First-principles data

## AuAg$_{5}$ (110) surface (space group P4/mmm, No. 123), thickness t = 8.2 Å
HISS results
WF: 4.11 eV

## Cu$_{3}$Ge (0001) surface (space group P6$_{3}$/mmc, No. 194), thickness t = 12.5 Å
r2SCAN+rVV10 results
WF: 4.80 eV
experiment: Cu3Ge (ε1, orthorhombic, Pmmn): work function 4.47 eV (film, epitaxial on c-plane sapphire, average, calibrated against HOPG, KPFM)

## AuZn (001) surface (space group P2$_{1}$3, No. 198), thickness t = 7.5 Å
r2SCAN+SOC results
WF: 4.71 eV

## Ta$_{3}$Al, (010)-oriented slab, film thickness ~10 Å, plane indexed on the ordered lattice, Ga replacing the outermost Al atoms
HSE12 results
WF: 4.54 eV

## Ti3Ni, (001) film, about 8 Å thick
HISS results
WF: 3.94 eV

## CaNi$_{2}$Ga$_{2}$, (100)-oriented slab, ca. 8 Å thick, outermost calcium exchanged for europium
HISS results
remark: doubtful: the cells may be in different spin or electronic states, so their differences needn't come from the stated change
WF: 3.75 eV

## BaFeN3 (space group C2/m), (010) surface, 4.4 Å film
PBEsol results
WF: 2.70 eV

## Ru$_{2}$NiAl$_{2}$ (110) surface (space group I4mm, No. 107), thickness t = 8.3 Å
PBEsol results
WF: 4.92 eV

## AgSn$_{5}$Sb$_{4}$ (100) surface (space group I4/mmm, No. 139), thickness t = 9.0 Å
HSE06 results
WF: 4.45 eV

## CaRh$_{2}$GaSi (100) surface (space group P4/nmm, No. 129), thickness t = 6.2 Å
HISS results
WF: 4.27 eV

## Ti$_{2}$NbMoC$_{4}$ (11$\bar{2}$0) surface (space group R$\bar{3}$m, No. 166), thickness t = 4.6 Å
LDA results
WF: 4.10 eV

## SrRh2As2 (space group P21/c), (001) surface, 12.6 Å film
HSE06 results
WF: 4.16 eV

## La$_{6}$GaSb$_{2}$ (10$\bar{1}$0) surface (space group P$\bar{6}$2m, No. 189), thickness t = 22.1 Å
PBEsol results
WF: 2.93 eV

## PbNbF$_{6}$ (110) surface (space group Fm$\bar{3}$m, No. 225), thickness t = 9.4 Å
PBEsol results
WF: 3.48 eV

## Ag$_{2}$CuIn$_{4}$ (100) surface (space group C2/m, No. 12), thickness t = 11.9 Å
PBEsol results
remark: doubtful
WF: 3.97 eV

## Ti$_{2}$Rh (001) surface (space group I4/mmm, No. 139), thickness t = 4.8 Å
r2SCAN-L results
WF: 3.74 eV

## InGaAsSb (space group P4mm), (110) surface, 16.1 Å film
TM results
WF: 4.24 eV

## UGe$_{3}$ (111) surface (space group Pm$\bar{3}$m, No. 221), thickness t = 4.8 Å
r2SCAN+SOC results
WF: 3.93 eV

## Nb$_{8}$Ir (110) surface (space group I4/mmm, No. 139), thickness t = 20.5 Å
HSE06 results
WF: 4.62 eV

## Au5Zn2Ga2, (001) film, about 10 Å thick (on the ordered crystal's own axes), with Cu for the outermost Au
LDA results
WF: 4.48 eV

## Ta$_{2}$RuNiSi$_{2}$ (11$\bar{2}$0) surface (space group R3m, No. 160), thickness t = 10.2 Å
optB86b-vdW results
WF: 4.52 eV

## Rb$_{4}$IrO$_{4}$ (010) surface (space group C2/m, No. 12), thickness t = 12.9 Å
LDA results
WF: 2.72 eV

## Ni2TlSe2 (space group I4/mmm), (101) surface, 11.0 Å film
LDA results
WF: 4.91 eV

## Fe$_{2}$Ir (110) surface (space group C2/m, No. 12), thickness t = 10.5 Å
HISS results
WF: 4.06 eV